DFT results

We ran r2SCAN with HSE06 band edges on a praseodymium atom occupying a lanthanum lattice site in monoclinic LaCN<sub>2</sub>Cl [No. 11] (in equilibrium with the competing phases the host would decompose into) (remark: further charges may be stable) and found that its defect formation energy E^f for a mid-gap Fermi level is 0.02 eV.